{"compound": "Σ3 (110) twist grain boundary in fluorite NiSi2", "method": "PBEsol + Landauer transport", "remark": "the same calculation in r2SCAN missed its lab check on pure metals' clean boundaries", "specific resistance [fΩ m²]": 2.33, "mean electron reflection probability [%]": 57.3, "Landauer conductance per area [×10¹⁵ S/m²]": 0.2455}
{"compound": "the Σ57 (871)[-111] symmetric tilt grain boundary in fcc Ir", "method": "PBEsol + Landauer transport", "remark": "the same calculation in r2SCAN missed its lab check", "specific resistance [fΩ m²]": 0.361, "mean electron reflection probability [%]": 42.3, "Landauer conductance per area [×10¹⁵ S/m²]": 1.171}
{"compound": "asymmetric 71° grain boundary (0 -1 1)/(2 -3 1) in δ-Ni2Si", "method": "LAK + Landauer transport", "remark": "the same calculation in r2SCAN missed its lab check on pure metals' clean boundaries", "specific resistance [fΩ m²]": 1.32, "mean electron reflection probability (incident from the (0 -1 1) grain) [%]": 44.2, "mean electron reflection probability (incident from the (2 -3 1) grain) [%]": 46.6, "Landauer conductance per area [×10¹⁵ S/m²]": 0.3449}
{"compound": "(30-35) twin–matrix interface in TaN (structure type WC)", "method": "PBEsol + Landauer transport", "remark": "the same calculation in r2SCAN missed its lab check on pure metals' clean boundaries; a lower structure may exist; sensitive to the cell, as the crystal has few channels", "specific resistance [fΩ m²]": 78.7, "mean electron reflection probability [%]": 74.5, "Landauer conductance per area [×10¹⁵ S/m²]": 0.009465}
{"compound": "fcc Ir(111) / 4 atomic planes of W2N (fcc metal with ordered N in half of its octahedral holes)(001) / fcc Ir(111) junction", "system": "bottom/middle/top, surface cell ratio 15:5:15, ε_max = 2.8%, in-plane rotation of close-packed rows between adjacent crystals 4° (lower interface), 4° (upper interface), leads co-oriented", "method": "LAK + Landauer transport", "remark": "the same calculation in r2SCAN missed its lab check on sharp joins of pure metals; an idealized interface; a layer is distorted or partly rebuilt", "specific resistance [fΩ m²]": 3.22, "mean electron reflection probability [%]": 85.9, "Landauer conductance per area [×10¹⁵ S/m²]": 0.2669}
{"compound": "the asymmetric 45° grain boundary (-2 0 1)/(-9 1 2) in θ-CuAl2", "method": "PBEsol + Landauer transport", "remark": "the same calculation in r2SCAN missed its lab check on pure metals' clean boundaries", "specific resistance [fΩ m²]": 0.861, "mean electron reflection probability (incident from the (-2 0 1) grain) [%]": 45.9, "mean electron reflection probability (incident from the (-9 1 2) grain) [%]": 45.2, "Landauer conductance per area [×10¹⁵ S/m²]": 0.5294}
{"compound": "the fcc Cu(111) / Pnma Rh2Si(010) junction", "system": "listed from the bottom up, matched at 14:2 surface cells, strained by up to 2.7%, close-packed rows parallel", "method": "r2SCAN + Landauer transport", "remark": "this method missed its lab check on sharp joins of pure metals; an idealized interface", "specific resistance [fΩ m²]": 2.06, "mean electron reflection probability (incident from the lower Cu) [%]": 74.9, "mean electron reflection probability (incident from the upper Rh2Si) [%]": 40.5, "Landauer conductance per area [×10¹⁵ S/m²]": 0.2796}
{"compound": "the Σ11 (332)[1-10] symmetric tilt grain boundary in bcc W", "method": "r2SCAN + Landauer transport", "remark": "this method missed its lab check; may not be converged", "specific resistance [fΩ m²]": 1.74, "mean electron reflection probability [%]": 59.3, "Landauer conductance per area [×10¹⁵ S/m²]": 0.3414}
{"compound": "the CsCl-type IrAl(110) / 7.9 N atoms per nm² / CsCl-type IrAl(110) junction", "system": "listed from the bottom up, close-packed rows parallel", "method": "LAK + Landauer transport", "remark": "the same calculation in r2SCAN missed its lab check on sharp joins of pure metals; an idealized interface; a lower structure may exist", "specific resistance [fΩ m²]": 8.99, "mean electron reflection probability [%]": 71.7, "Landauer conductance per area [×10¹⁵ S/m²]": 0.07980}
{"compound": "Σ17 (334)[1-10] symmetric tilt grain boundary in CsCl-type NiAl", "method": "r2SCAN + Landauer transport", "remark": "this method missed its lab check on pure metals' clean boundaries", "specific resistance [fΩ m²]": 0.601, "mean electron reflection probability [%]": 39.2, "Landauer conductance per area [×10¹⁵ S/m²]": 0.6525}
{"compound": "Σ5 (001) twist grain boundary in fluorite CoSi2", "method": "LAK + Landauer transport", "remark": "the same calculation in r2SCAN missed its lab check on pure metals' clean boundaries; a lower structure may exist", "specific resistance [fΩ m²]": 2.04, "mean electron reflection probability [%]": 61.4, "Landauer conductance per area [×10¹⁵ S/m²]": 0.3016}
{"compound": "N-terminated rock-salt TiN(111) / L12 Al3Sc(111) junction", "system": "from bottom to top, 4:1 cell coincidence, strain no more than 1.8%, close-packed rows aligned", "method": "LAK + Landauer transport", "remark": "the same calculation in r2SCAN missed its lab check on sharp joins of pure metals; an idealized interface", "specific resistance [fΩ m²]": 2.76, "mean electron reflection probability (incident from the lower TiN) [%]": 81.4, "mean electron reflection probability (incident from the upper Al3Sc) [%]": 54.8, "Landauer conductance per area [×10¹⁵ S/m²]": 0.2463}
{"compound": "the Σ9 (221)[1-10] symmetric tilt grain boundary in fcc Rh", "method": "PBEsol + Landauer transport", "remark": "the same calculation in r2SCAN missed its lab check", "specific resistance [fΩ m²]": 0.409, "mean electron reflection probability [%]": 47.9, "Landauer conductance per area [×10¹⁵ S/m²]": 1.171}
{"compound": "fcc Rh(111) / δ-Ni2Si(010) junction", "system": "stack given from the bottom upwards, 11:2 matched surface cells, coherency strain up to 1.7%, azimuthal misorientation 1° between successive crystals' close-packed rows", "method": "PBEsol + Landauer transport", "remark": "the same calculation in r2SCAN missed its lab check on sharp joins of pure metals; an idealized interface", "specific resistance [fΩ m²]": 1.08, "mean electron reflection probability (incident from the lower Rh) [%]": 77.6, "mean electron reflection probability (incident from the upper Ni2Si) [%]": 27.9, "Landauer conductance per area [×10¹⁵ S/m²]": 0.4907}
{"compound": "Σ11 (554)/(-1-18)[1-10] asymmetric tilt grain boundary in bcc Nb", "method": "PBEsol + Landauer transport", "remark": "the same calculation in r2SCAN missed its lab check", "specific resistance [fΩ m²]": 0.657, "mean electron reflection probability (incident from the (554) grain) [%]": 55.3, "mean electron reflection probability (incident from the (-1-18) grain) [%]": 56.4, "Landauer conductance per area [×10¹⁵ S/m²]": 0.8497}
{"compound": "asymmetric 38.8° grain boundary (-8 -11 10)/(16 -5 -2) (Σ95) in fcc Cu", "method": "r2SCAN + Landauer transport", "remark": "this method missed its lab check", "specific resistance [fΩ m²]": 0.205, "mean electron reflection probability (incident from the (-8 -11 10) grain) [%]": 17.7, "mean electron reflection probability (incident from the (16 -5 -2) grain) [%]": 19.9, "Landauer conductance per area [×10¹⁵ S/m²]": 0.9168}
{"compound": "fcc Rh(111) / 4 atomic planes of fcc Ir(111) / fcc Rh(111) junction", "system": "bottom electrode first and aligned with the top one, up to 0.8% strain, close-packed rows parallel", "method": "r2SCAN + Landauer transport", "remark": "this method missed its lab check on sharp joins of pure metals; an idealized interface; it has moments that may be an artifact; a lower structure may exist", "specific resistance [fΩ m²]": 0.0844, "mean electron reflection probability [%]": 15.7, "Landauer conductance per area [×10¹⁵ S/m²]": 1.856}
{"compound": "CsCl-type RhAl(110) / 4 atomic planes of bcc Ta(110) / CsCl-type RhAl(110) junction", "system": "bottom-up layer order, 4:6:4 surface meshes in the common cell, largest strain 2.7%, in-plane misorientation of close-packed rows 16° between layers 1 and 2 and 16° between layers 2 and 3", "method": "LAK + Landauer transport", "remark": "the same calculation in r2SCAN missed its lab check on sharp joins of pure metals; an idealized interface", "specific resistance [fΩ m²]": 10.4, "mean electron reflection probability [%]": 81.2, "Landauer conductance per area [×10¹⁵ S/m²]": 0.07810}
{"compound": "sigma-3 asymmetric tilt grain boundary (552)/(112) with tilt axis [1-10] in fcc Al", "method": "PBEsol + Landauer transport", "remark": "the same calculation in r2SCAN missed its lab check", "specific resistance [fΩ m²]": 0.201, "mean electron reflection probability (incident from the (552) grain) [%]": 21.9, "mean electron reflection probability (incident from the (112) grain) [%]": 23.8, "Landauer conductance per area [×10¹⁵ S/m²]": 1.138}
{"compound": "contact between two (110) faces of MoSi2 in the C11b structure separated by 7.1 boron atoms per square nanometre", "system": "lower layer first, close-packed rows parallel", "method": "LAK + Landauer transport", "remark": "the same calculation in r2SCAN missed its lab check on sharp joins of pure metals; an idealized interface; sensitive to the cell, as the crystal has few channels; a lower structure may exist", "specific resistance [fΩ m²]": 5.24, "mean electron reflection probability [%]": 35.3, "Landauer conductance per area [×10¹⁵ S/m²]": 0.06739}
{"compound": "CsCl-type RuAl(110) / about 10 Å of melt-quenched Ti3SiN4 / CsCl-type RuAl(110) junction", "system": "lowest-energy of 3 small samples, layers listed bottom to top, close-packed rows parallel", "method": "PBEsol + Landauer transport", "remark": "the same calculation in r2SCAN missed its lab check on sharp joins of pure metals; a learned potential made the glass", "specific resistance [fΩ m²]": 8.50, "mean electron reflection probability [%]": 92.1, "Landauer conductance per area [×10¹⁵ S/m²]": 0.1083}
{"compound": "asymmetric 44.4° grain boundary (1 -11 5)/(-1 -1 1) (Σ21) in L12 Al3Sc", "method": "PBEsol + Landauer transport", "remark": "the same calculation in r2SCAN missed its lab check on pure metals' clean boundaries", "specific resistance [fΩ m²]": 1.91, "mean electron reflection probability (incident from the (1 -11 5) grain) [%]": 53.0, "mean electron reflection probability (incident from the (-1 -1 1) grain) [%]": 50.4, "Landauer conductance per area [×10¹⁵ S/m²]": 0.2704}
{"compound": "Σ17 (410)[001] symmetric tilt grain boundary in rock-salt TiC", "method": "r2SCAN + Landauer transport", "remark": "this method missed its lab check on pure metals' clean boundaries; may not be converged", "specific resistance [fΩ m²]": 14.6, "mean electron reflection probability [%]": 82.0, "Landauer conductance per area [×10¹⁵ S/m²]": 0.05597}
{"compound": "bcc Mo(110) / 7.2 C atoms per nm² / hcp Ru(0001) junction", "system": "stack given from the bottom upwards, 14:15 matched surface cells, coherency strain up to 1.4%, azimuthal misorientation 11° between successive crystals' close-packed rows", "method": "LAK + Landauer transport", "remark": "the same calculation in r2SCAN missed its lab check on sharp joins of pure metals; an idealized interface; a lower structure may exist", "specific resistance [fΩ m²]": 1.25, "mean electron reflection probability (incident from the lower Mo) [%]": 55.8, "mean electron reflection probability (incident from the upper Ru) [%]": 70.0, "Landauer conductance per area [×10¹⁵ S/m²]": 0.5034}